DFT results

Crystal & Symmetry & Case & Functional & Remark & Result \\
\hline
PdB2O4 & I-42d & H_i & HSE06 & - & (+1/0) donor level above the valence band 2.24 eV; (+1/0) donor level below the conduction band 0.69 eV \\
RhPSe & P213 & F on Se's site & r2SCAN with HSE06 band edges & further charges may be stable & number of unpaired electrons (q = +1) 0.00; number of unpaired electrons (q = 0) 1 \\
GexSn1−xSe (x = 0.5) & Pnma & random solid solution & r2SCAN+rVV10 & - & alloy formation energy relative to the end members 6.3 meV per atom; solid-solution interaction parameter W 0.050 eV per shared site; density ρ 5.69 g/cm^3; volume in excess of the Vegard's law prediction 0.4 % \\
Ba4Sr5Au2 & P2/m & - & r2SCAN+rVV10 & - & heat of formation -0.24 eV per atom \\
ZrCu12 & I4/mmm & neutral Cu vacancy, site 8f at 0.25 0.25 0.25, Cu-rich & r2SCAN & - & formation enthalpy 0.90 eV \\
Y2Mo3Si4 & P2_1/c & (100) face, Si termination above Y & r2SCAN & - & E_surf 1.62 J m-2 \\
wurtzite zinc(II) oxide & - & (Li_i + S_O) complex & HSE06 & shallow levels aren't counted & lowest-energy charge state throughout the bandgap 1 e \\
baddeleyite (zirconium oxide) & - & N_O, Wyckoff 4e, x = 0.43, y = 0.17, z = 0.66 & HSE06 & further charges may be stable & free-to-bound emission linewidth at 300 K (electron capture in charge state 0) 0.70 eV \\
alpha-cobalt metal & P6_3/mmc & (0001) face, Co termination above Co & r2SCAN & - & site-projected magnetic moment of the outermost Co atoms 1.96 μ_B \\
TaWSeS3 & Pm & - & r2SCAN+rVV10 & - & layer exfoliation energy 23.9 meV Å⁻²; exfoliation energy per atom 75 meV per atom; E_exf (lower-energy stacking) 24.3 meV Å⁻²; Fermi-level DOS of the isolated layer 0.35 per eV per atom; vacuum potential jump across the isolated layer 0.27 eV \\
V2SeS3 & Pm & - & r2SCAN+rVV10 & - & computed E_g (monolayer) 0.00 eV \\
NiAuF & Cmc2_1 & (010) face, half a layer of Ni termination above F and, on the other side, half a layer of Ni termination above Au & r2SCAN & - & average surface energy 1.20 J m-2; tensile surface stress averaged over both faces and all in-plane directions -0.8 N/m \\
MgBeS2 & I-42d & (102) face, S termination above Mg2Be2S2, from the bulk band edges & HSE06 & - & ionisation energy 7.04 eV \\
BxV1−xN (x = 0.933) & P6_3/mmc & random solid solution & r2SCAN+rVV10 & - & alloy formation energy relative to the end members 142.3 meV per atom; solid-solution interaction parameter W 4.574 eV per shared site; net magnetic spin moment μ_spin 0.00 μ_B/atom; density ρ 2.39 g/cm^3; volume in excess of the Vegard's law prediction 6.0 % \\
TlSbP2S6 & P2_1 & V_S, site 2a: 0.09 0.7 0.23 & r2SCAN+rVV10 with HSE06 band edges & - & number of unpaired electrons (q = +2) 0.00; number of unpaired electrons (q = +1) 1; number of unpaired electrons (q = 0) 0.00; number of unpaired electrons (q = -1) 1; number of unpaired electrons (q = -2) 0.00 \\
U2Co2Al & P4/mbm & (110) face, half a layer of Co termination above U2Co2 & r2SCAN & - & WF 4.00 eV \\
double perovskite barium indium tantalate & - & V_Ba & r2SCAN with HSE06 band edges & further charges may be stable & zero-phonon line (ZPL) for electron capture at q = -1 5.10 eV; structural relaxation energy after a defect of charge -1 captures an electron 1.11 eV; average vibrational quantum for electron capture by a centre of charge -1 48 meV; lower limit on the Huang–Rhys factor for electron capture by a center of charge -1 23.1; classical barrier for electron capture by multiphonon emission at a center of charge -1 3.61 eV; PL peak position for radiative electron capture by the -1 charge state 3.99 eV \\
Ba3Sb4 & Fdd2 & (101) face, Sb termination above Sb and 2 Ba, from the bulk band edges & HSE06 & - & EA 2.97 eV \\
strontium titanium oxide & Imma & La_Sr & r2SCAN with HSE06 band edges & By its imaginary polar vibration the perfect crystal would distort at 0 K, and these numbers are for the undistorted form & (+1/0) donor level above the valence band 3.38 eV; (+1/0) donor level below the conduction band 0.00 eV \\
tricalcium disilicate & P2_1/c & (10-1) face, O termination above O, Ca and SiO & r2SCAN & - & outward relaxation of surface O atoms relative to the slab center 0.04 Å \\
MnGaAl & P42/mmc & (001) surface, ending in half a plane of Mn over GaAl & r2SCAN & - & mean of the two principal surface stresses (tension positive) 0.9 N/m \\
ordered Ga0.75Al0.25P & I-42m & P_Al & DD-RSH-CAM & - & (+2/+1) double donor level above the valence band 1.26 eV; (+2/+1) double donor level below the conduction band 1.11 eV; (+1/0) donor level above the valence band 1.46 eV; (+1/0) donor level below the conduction band 0.91 eV; (0/-1) acceptor level above the valence band 2.20 eV; (0/-1) acceptor level below the conduction band 0.16 eV \\
ordered Mg0.5Zn0.5O & P3m1 & (11-20) face, MgZnO2 termination above MgZnO2, from the bulk band edges & r2SCAN & - & ionisation energy 5.60 eV \\
BaSr4Au2O8 & I4/mmm & V_O, optimal growth conditions for forming the defect & r2SCAN with HSE06 band edges & further charges may be stable & formation energy (E_F = E_g/2) 1.73 eV \\